Calculated properties

Crystal, Space group, Theory, Volume [A^3/atom]
rhombohedral Mo2PS2, "R-3m, #166", PBE+D3(BJ), 16